First-principles data

compound & system & method & remark & result \\
\hline
gas-phase reaction TaF5(PMe3) → TaF5 + PMe3 & - & ωB97M-V//PBE0-D3(BJ) & not checked against measurements & bond dissociation enthalpy at 298 K 119.5 kJ/mol; Gibbs energy of reaction at 298 K and 1 bar 77 kJ/mol; Gibbs energy of reaction at 500 K and 1 bar 47 kJ/mol; Gibbs energy of reaction at 700 K and 1 bar 17 kJ/mol \\
gas-phase reaction W(NtBu)2I2 → W(NtBu)2I + I & - & r2SCAN-D4//PBE0-D3(BJ) & - & bond dissociation enthalpy at 298 K 314.8 kJ/mol \\
gas-phase reaction CuF → Cu + F & - & PBE0-D3(BJ) & - & bond dissociation enthalpy at 298 K 387.5 kJ/mol; reaction entropy at 298 K and 1 bar 99 J/(mol K) \\
gas-phase reaction Zr(CF3)(OMe)3 → Zr(CF3)(OMe)2 + OMe & - & r2SCAN-D4//PBE0-D3(BJ) & not checked against measurements; a species has a lower, rearranged form & bond dissociation enthalpy at 298 K 451.5 kJ/mol \\
gas-phase reaction Hf(MeCp)(OiPr)3 → Hf(MeCp)(OiPr)2 + OiPr & - & ωB97M(2)//PBE0-D3(BJ) & not checked against measurements & bond dissociation enthalpy at 298 K 480.1 kJ/mol \\
gas-phase reaction SiH2(NEt2)2 → SiH2(NEt2) + NEt2 & - & CCSD(T)//PBE0-D3(BJ) & not checked against measurements & bond dissociation enthalpy at 298 K 388.7 kJ/mol \\
gas-phase reaction AlMe2F → AlMe2 + F & - & r2SCAN-D4//PBE0-D3(BJ) & not checked against measurements & bond dissociation enthalpy at 298 K 657.4 kJ/mol \\
gas-phase reaction Ru(dmbd)(CO)3 → Ru(dmbd)(CO)2 + CO & dmbd: 2,3-dimethylbutadiene & CCSD(T)//PBE0-D3(BJ) & - & bond dissociation enthalpy at 298 K 167.0 kJ/mol \\